- TiRu5 in Amm2, #38: TM density of electronic states g(E) within roughly 0.4 eV on either side of the Fermi level 1.116 states/eV per atom